Calculated properties

[r2SCAN] Y1 Zn3 (Pnma): mass per unit volume = 6.56 g/cm³, energy relative to the most stable decomposition products = -4 meV per atom, atomization energy per atom = 2.54 eV atom⁻¹, density of states at the Fermi level = 0.42 per eV per atom
[r²SCAN+rVV10] Ga7 La3 Ni4(112) (C2/m), non-spin-polarized: workfunction = 3.6 eV
[HSE06] AgZn2InTe4 (I-42m): calculated VBM–CBM gap = 1.5 eV
[r²SCAN+rVV10] Cu1 F6 Ir1 (R-3): calculated VBM–CBM gap = 0.2 eV
[TDDFT on the F centre (PBE0, in an embedded cluster)] Sr2OSe (P4/nmm): mean F-band absorption energy E_abs from time-dependent DFT = 2.33 eV, photon energy hν of the lowest F-centre band component (TDDFT) = 2.14 eV, F-centre absorption band splitting by time-dependent density functional theory = 0.60 eV
[r2SCAN] Ag1 Er1 Te2(110) (P-42_1m): r²SCAN adsorption energy E_ads of molecularly adsorbed CH4 = -0.18 eV
[r2SCAN] vacancy-ordered double perovskite Rb2SnBr6: atomic volume = 35 Å³/atom
[r²SCAN+rVV10] Bi1 Li2 Na1(110) (Fm-3m): surface energy = 0.6 J m-2
[r²SCAN+U ΔSCF, scaled to measurement] La2 O7 Sc2 Sr1 (I4/mmm): estimated lowest 4f→5d absorption energy of Ce³⁺ = 3.57 eV
[r2SCAN] Hf1 N4 Zr2(011) (Cmc2_1): surface energy = 1.9 J m-2
[r²SCAN+rVV10] Bi2 Br9 Cs1 Tl2 (P-3m1): magnetic moment per atom = 0.0 μB per atom
[r²SCAN+rVV10] TaNiB (Cmcm): bulk modulus K = 279 GPa
[r²SCAN+rVV10] In1 Na1 O8 W2 (P2/c): mass per unit volume = 7.22 g/cm³, energy relative to the most stable decomposition products = -40 meV per atom, atomization energy per atom = 5.90 eV atom⁻¹; vs lab value: density = 7.13 g/cm³
[PBEsol] Ba1 La1 O1 (P4/nmm): mass per unit volume = 4.42 g/cm³, energy relative to the most stable decomposition products = 111 meV per atom, density of states at the Fermi level = 0.77 per eV per atom
[r²SCAN+rVV10] HoTe3 (Cmcm): bulk modulus K = 47 GPa
[HSE06] Ag4 Cd1 Ge2 S7 (Cc): calculated VBM–CBM gap = 1.9 eV
[r²SCANh] CdZn15Ta8N24 (P1): calculated energy gap including spin-orbit interaction = 3.40 eV, mass per unit volume = 7.83 g/cm³, energy relative to the most stable decomposition products = 13 meV per atom
[the study of a defect (r²SCAN, along one configuration coordinate)] Ge1 Nb2 O6 (C2/c), Ag on the Ge site (Ag_Ge): defect luminescence FWHM at 300 K = 0.59 eV, total Huang-Rhys (HR) factor of the defect centre = 13.4
[G0W0 with spin-orbit coupling] As2 Ga1 K2 Li1 (Cmce): calculated VBM–CBM gap = 1.9 eV
[r2SCAN] Al1 C1 Ta3 (Cmcm), Li interstitial (Li_i): Eb of one added Li atom = -3.87 eV, insertion voltage V_ins (one Li atom added) = -3.87 V, ΔV_rel(Li_i) = 11.1 Å3, net spin moment change of the simulation cell after inserting one lithium atom = 0.00 μB
[r2SCAN] Al1 Ni4 (I4/m): formation energy per atom = -0.3 eV atom⁻¹
[RPBE] Ge1 Ta3(110) (P4_2/n) (remark: on (110), next to Ta): dissociative chemisorption energy of N2 with fragments on neighbouring sites at the RPBE level = -2.89 eV
[r2SCAN] In3 Rh2 Y3(10-10) (P-62m): surface energy = 1.2 J m-2
[r²SCAN+rVV10] KLuGe2O6 (C2/c): atomic volume = 14 Å³/atom
[the study of a defect (r²SCAN+rVV10, against HSE06's band edges)] Hf1 N2 Zn1 (P3m1), vacant N site (Va_N): defect formation energy at mid-gap under the most favorable growth conditions = 2.07 eV
[r²SCAN0] Ba9Ca17ScO27 (P3m1): calculated VBM–CBM gap = 0.0 eV
[r²SCAN+rVV10] Ni2In-type Zr2Al(11-24): surface energy = 2.1 J m-2
[r²SCAN+rVV10] In2 Mg2 S1 Se4 (P-3m1): magnetic moment per atom = 0.0 μB per atom
[G0W0 with spin-orbit coupling] KSbSe2 (P-1): calculated VBM–CBM gap = 2.4 eV
[r²SCAN+rVV10] In3 Se2 Te2 (R-3m): atomic volume = 28 Å³/atom
[r2SCAN] N2 Zr3 (R-3c), neutral vacant N site (Va_N): total magnetic moment difference (cell with one vacancy minus perfect cell) = 0.00 μB
[r2SCAN] Al2 Ca1 Cu3 (P6/mmm): bulk modulus K = 92 GPa